First-principles data

r2SCAN+rVV10 gives monolayer ZrS2 on Au(100) a unrelaxed work of separation of 0.715 J/m², a spacing of 2.538 Å, a work function of the contact of 5.170 eV and a change of vacuum level on adding the sheet of 0.134 eV.